DFT results

| Compound | Symmetry | System | Method | Remark | Result |
|---|---|---|---|---|---|
| trigonal SrY2S3 | P-3m1 | Se substituting for S (next to 6 Y), substituted fraction x = 1/12 | PBEsol | - | substitutional energy 0.65 eV |
| tetragonal Y3PdZn2 (110) surface | P4/mmm | film 9.9 angstroms in thickness | optB88-vdW | - | density of states within about 0.2 eV of the Fermi energy 0.849 states/eV per atom |
| monoclinic VH4O2Cl2 | C2/m | - | MACE-MPA-0 (machine-learned potential) | not the ground state; doubtful: it relaxed to a cell whose proportions differ from the given one's by over 8% | volume per atom 13.8 Å³/atom |
| monoclinic Hf3Zr2S8Te2 | Cm | freestanding sheet, 2 layers thick | rVV10 | - | cleaving energy 0.35 J/m² |
| monoclinic Cd6S5Te (100) surface | C2 | film 18.9 angstroms in thickness | WC | doubtful: it includes the strain energy of another functional's geometry | γ_surf 0.47 J/m² |
| CdHgTe2 | I-42d | Au substituting for Cd, 1 in 8 | r2SCAN+rVV10 | doubtful | total magnetization of the cell 0.250 μB; maximum local spin moment 0.038 μB |
| rhombohedral Ba2PbNb2O8 | R-3m | - | MACE-MPA-0 (machine-learned potential) | doubtful: the cell and its end members may not have kept one structure | ΔH_mix relative to Ba3Nb2O8 (R-3m) and Pb3Nb2O8 (R-3m) 9.767 meV/atom |
| monoclinic Mg2HgSe3 (010) surface | Cc | film 19.1 angstroms in thickness | rev-vdW-DF2 | - | computed band gap E_g 1.44 eV |
| orthorhombic Pd2B (001) surface | Pnnm | film 6.2 angstroms in thickness | r²SCAN | - | γ_surf 2.01 J/m² |
| orthorhombic TiMoSi | Pnma | neutral Mo on the Si site, 24-site supercell | HSE06 | - | density of states within about 0.4 eV of the Fermi energy 0.438 states/eV per atom |
| zincblende GaN | - | Se substituting for Ga, substituted fraction x = 1/16 | r2SCAN+rVV10 | - | total magnetization of the cell 1 μB; maximum local spin moment 0.420 μB |
| monoclinic InGa2P2Sb (010) surface | Cm | film 6.2 angstroms in thickness | HSE06 | - | computed band gap E_g 0.96 eV |